Computed values

Mn2 O3(0001) slab in #148
functional: r2SCAN+U
ionization energy: 4.48 eV

Au1 In1 O5 Zn3(11-20) slab in #156
functional: r2SCAN
ionization energy: 4.96 eV

As1 Rb3 S2 Se1 Te1(011) slab in #62
functional: r2SCAN
ionization energy: 4.97 eV

F5 Fe1 Mn1(11-2) slab in #15
functional: r2SCAN+U
ionization energy: 7.13 eV

Cr1 In1 O3(11-20) slab in #161
functional: r2SCAN
ionization energy: 5.52 eV

Mg2 Se4 Si1(100) slab in #82
functional: r2SCAN+rVV10
ionization energy: 6.05 eV

Hf1 La3 Li1 O9 Ti1(010) slab in #14
functional: r2SCAN
ionization energy: 5.87 eV

rock-salt LiBr(100) slab in #225
functional: r2SCAN
ionization energy: 6.93 eV

Sr2IrO5 in Pnma, (001) surface
functional: r2SCAN
ionization energy: 3.71 eV

Fr2Te in Fm-3m, (111) surface
functional: r2SCAN+rVV10
ionization energy: 3.06 eV

K5Ag8TbF32 in P422, (110) surface
functional: r2SCAN
remark: 4f levels left out
ionization energy: 8.14 eV

ReTe2Cl12 in P-1, (001) surface
functional: r2SCAN+rVV10
ionization energy: 6.48 eV

Tl2BaTe2O8 in R-3m, (0001) surface
functional: r2SCAN
ionization energy: 6.45 eV

S(10-10) slab in #148
functional: r2SCAN+D4
ionization energy: 5.62 eV

O4 Si1 V2(100) slab in #227
functional: r2SCAN
ionization energy: 4.17 eV

F6 O11 P4 Zr2(001) slab in #11
functional: r2SCAN+rVV10
ionization energy: 8.17 eV

Be2GeO4 in I-42d, (110) surface
functional: r2SCAN
ionization energy: 8.84 eV

LaTaON2 in I212121, (130) surface
functional: r2SCAN+rVV10
ionization energy: 4.59 eV

Ag1 Ga1 S2(11-26) slab in #166
functional: r2SCAN
ionization energy: 5.88 eV

Ag1 Ba1 Cu1 Se4 Si1(100) slab in #82
functional: r2SCAN+rVV10
ionization energy: 4.77 eV

Mg1 Ni3 S4(10-14) slab in #166
functional: r2SCAN
ionization energy: 5.22 eV

O2 Zr1(001) slab in #12
functional: r2SCAN
ionization energy: 6.77 eV

Cu7 Fe10 Mn1 O24(010) slab in #12
functional: r2SCAN
ionization energy: 5.28 eV

S2 Te1(100) slab in #5
functional: r2SCAN+rVV10
ionization energy: 5.58 eV